First-principles data

[r2SCAN+rVV10] amorphous SiO2 with 4.1 OH per nm², reaction O-H* + AlMe3 → O-AlMe2* + CH4 (first ligand exchange), 1.45 nm² cell (remark: one patch of a glass that a learned potential made): H-C distance at the transition state (a bond that the reaction forms) = 1.45 Å, Al-O distance at the transition state (a bond that the reaction forms) = 2.98 Å, O-H distance at the transition state (a bond that the reaction breaks) = 1.19 Å, Al-C distance at the transition state (a bond that the reaction breaks) = 2.09 Å, lower bound on the transition state's imaginary frequency = 780 cm-1